Compound	Symmetry	Theory	Maximum atomic magnetic moment μ_max [μB]	J_s [T]	Energy change from FM to the most stable non-FM ordering [meV per magnetic atom]
OsInO4	P21/c	r²SCAN	1.20	0.00	-182